Calculated properties

At the r2SCAN level, the 193Ir Mössbauer effect in Sr$_2$RuIrIn$_4$ intermetallic (space group Amm2) shows a quadrupole splitting (Ir) of 1.70 mm/s, a field gradient Vzz (Ir) of 10.4 ×10²¹ V/m² and a field gradient's asymmetry (Ir) of 0.62.
According to r2SCAN, the 197Au Mössbauer spectrum of TiPtAu (space group P4/nmm) has a quadrupole splitting (Au) of -1.81 mm/s, a field gradient Vzz (Au) of -17.1 ×10²¹ V/m² and a field gradient's asymmetry (Au) of 0.00.
At the r2SCAN + spin-orbit coupling level, indium chromium sulfide (In$_2$CrS$_4$) (space group Imma) shows an orbital moments (spins along a, Cr) of -0.013 μB.
At the r2SCAN with HSE06 band edges level, the point defect Ti$_{i}$ in magnesium titanium nitride (Mg$_4$TiN$_4$) (space group P-1) (in the growth regime where the defect forms most readily) (remark: further charges may be stable) shows a formation energy with Fermi level in mid gap of 2.32 eV.
According to r2SCAN+rVV10, Rb6OBr3 (space group R-3c) has an electrons per atom (filled shells, Rb 4p) of 5.9, a band centre from the valence band top (filled shells, Rb 4p) of -12.80 eV, an electrons per atom (filled shells, O 2p) of 5.4, a band centre from the valence band top (filled shells, O 2p) of -1.61 eV, an electrons per atom (filled shells, Br 4p) of 5.7 and a band centre from the valence band top (filled shells, Br 4p) of -4.82 eV.
At the r2SCAN + spin-orbit coupling level, double perovskite Ba$_2$YOsO$_6$ shows an orbital moments (spins along c, Os) of -0.080 μB, an orbital moments (spins along c, O) of 0.008 μB, an orbital moments (spins along [110], Os) of -0.080 μB and an orbital moments (spins along [110], O) of 0.008 μB.
According to r2SCAN, Ba$_2$AgAu intermetallic (space group P2$_1$/m) has a field gradient Vzz (Au) of 10.3 ×10²¹ V/m², a field gradient's asymmetry (Au) of 0.21, a quadrupole coupling size (Au) of 136 MHz and a highest NQR line (Au) of 68.7 MHz.
According to r2SCAN0, AlB2-type VB2 (space group P6/mmm) has a formation energy of -0.80 eV per atom. Measurements on VB2 (P6/mmm) find a formation enthalpy of -203.8 kJ/mol (hexagonal, 298 K).
At the HSE06 + spin-orbit coupling level, SrCuNb2O6F (space group I-4m2) shows a undoped conductivity over relaxation time (a, 600 K) of 0.00014 ×10¹⁸ per Ω m s.
According to r2SCAN, the 197Au Mössbauer effect in Ag$_5$AuSn intermetallic (space group C2/c) has a quadrupole splitting (Au) of 1.51 mm/s, a field gradient Vzz (Au) of 13.1 ×10²¹ V/m² and a field gradient's asymmetry (Au) of 0.74.
At the r2SCAN + spin-orbit coupling level, manganese aluminum chloride (MnAlCl$_6$) (space group C2) shows an orbital moments (spins along [0.90 0 1], Mn) of -0.003 μB and an orbital moments (spins along b, Mn) of -0.004 μB.
According to r2SCAN, calcium iridium silicide (Ca$_2$IrSi$_2$) (space group P4/mbm) has a field gradient Vzz (Ir) of 38.6 ×10²¹ V/m² and a field gradient's asymmetry (Ir) of 0.00.
At the r2SCAN level, the 193Ir Mössbauer effect in IrCu$_2$ intermetallic (space group P-3m1) shows a quadrupole splitting (Ir) of 1.83 mm/s, a field gradient Vzz (Ir) of 11.9 ×10²¹ V/m² and a field gradient's asymmetry (Ir) of 0.00.
According to r2SCAN with HSE06 band edges, the point defect F$_{O}$ in RbNbO$_3$ (rubidium niobate) (space group P4mm) (2c site at fractional coordinates (0.5, 0, 0.6), growth optimized for forming this defect) (remark: further charges may be stable) has a formation energy with Fermi level at valence band top (charge +1) of -1.95 eV and a formation energy with Fermi level at valence band top (charge 0) of 1.10 eV.
According to r2SCAN, the a-CaO–1L WS$_2$ interface (remark: a learned potential made the glass; this method failed its lab check) has an insulator density of 2.974 g/cm³ and an insulator's optical permittivity of 3.377.
At the r2SCAN level, barium indium hafnium oxide (Ba$_3$InHf$_2$O$_9$) (space group P-3m1) shows a spin wave stiffness of 821 meV Å² and an exchange stiffness of 1.5 pJ/m.
At the r2SCAN level, TaMoIr$_2$ intermetallic (space group I4/mmm) shows a quadrupole coupling size (Mo) of 1.69 MHz, a highest NQR line (Mo) of 0.508 MHz, a field gradient Vzz (Ir) of 3.57 ×10²¹ V/m², a field gradient's asymmetry (Ir) of 0.00, a quadrupole coupling size (Ir) of 70.4 MHz and a highest NQR line (Ir) of 35.2 MHz.
At the r2SCAN with HSE06 band edges level, the point defect Ir$_{Ga}$ in monoclinic gallium oxide (4i site at (0.34, 0, 0.19), under the growth conditions most favorable for the defect) (remark: further charges may be stable) shows a formation energy with Fermi level at valence band top (charge +1) of -1.64 eV and a formation energy with Fermi level at valence band top (charge 0) of 0.85 eV.
According to HSE06 + spin-orbit coupling, titanium platinum gallium antimonide (Ti$_2$Pt$_2$GaSb) (space group I-42d) has a undoped Seebeck coefficient (600 K) of -78 μV/K and a undoped Seebeck coefficient (900 K) of -84 μV/K.
At the r2SCAN with HSE06 band edges level, S on O's site in HfNb3O6 (space group R-3) (site 18f at 0.02 0.2 0.67, in the growth that favours it most) (remark: further charges may be stable) shows a formation energy with Fermi level in mid gap of 1.25 eV.
At the r2SCAN level, europium iridium germanide (EuIrGe$_3$) (space group I4mm) shows a quadrupole coupling size (Ir) of 87.3 MHz and a highest NQR line (Ir) of 43.7 MHz.
According to r2SCAN, MgTiPt intermetallic (space group P-3m1) has a field gradient Vzz (Pt) of 11.8 ×10²¹ V/m² and a field gradient's asymmetry (Pt) of 0.00.
At the r2SCAN level, the 197Au Mössbauer effect in cesium potassium gold hydride (CsK$_3$Au$_2$H$_6$) (space group P-3m1) shows a quadrupole splitting (Au) of 10.82 mm/s, a field gradient Vzz (Au) of 102 ×10²¹ V/m² and a field gradient's asymmetry (Au) of 0.00.
According to GW (G0W0 from r2SCAN), copper mercury aluminum sulfide (CuHg$_2$AlS$_4$) (space group I-4) has a theoretical band gap of 1.20 eV.
At the r2SCAN + spin-orbit coupling level, BaNiRh$_2$ intermetallic (space group R-3m) shows an orbital moments (spins along c, Rh) of 0.030 μB and an orbital moments (spins along a, Rh) of 0.056 μB.
At the r2SCAN with HSE06 band edges level, the point defect Zr$_{Hf}$ in ordered Hf$_{0.5}$Zr$_{0.5}$O$_2$ (space group Cmmm) (in the growth regime where the defect forms most readily) shows a formation energy with Fermi level at valence band top (charge 0) of 0.06 eV and a formation energy with Fermi level at valence band top (charge -2) of 11.25 eV.
According to r2SCAN, the 193Ir Mössbauer spectrum of LaIr2P (space group P6222) has a quadrupole splitting (Ir) of 4.72 mm/s, a field gradient Vzz (Ir) of 30.0 ×10²¹ V/m² and a field gradient's asymmetry (Ir) of 0.36.
At the r2SCAN + spin-orbit coupling level, SrMnF4 (space group Cmc21) shows a magnetic anisotropy constant of 0.0048 MJ/m³ and a magnetic anisotropy energy of 0.0026 meV per magnetic atom.
At the r2SCAN level, Sc4Co3In (space group P4/mmm) shows a magnon bandwidth of 632 meV.
According to r2SCAN, the 193Ir Mössbauer spectrum of IrO₆Sr₂Zr (space group P2₁/c) has a quadrupole splitting (Ir) of -0.31 mm/s, a field gradient Vzz (Ir) of -1.77 ×10²¹ V/m² and a field gradient's asymmetry (Ir) of 0.93.
At the r2SCAN+rVV10 level, Pb$_2$HgO$_2$Cl$_2$ (space group C2/m) shows a rms displacement along one axis at 0 K (Pb) of 0.038 Å, a rms displacement along one axis at 0 K (Hg) of 0.038 Å, a rms displacement along one axis at 0 K (O) of 0.059 Å and a rms displacement along one axis at 0 K (Cl) of 0.068 Å.
At the r2SCAN + spin-orbit coupling level, strontium manganese germanide (SrMnGe$_3$) (space group P6$_3$/mmc) shows an orbital moments (spins along c, Mn) of 0.016 μB and an orbital moments (spins along a, Mn) of 0.023 μB.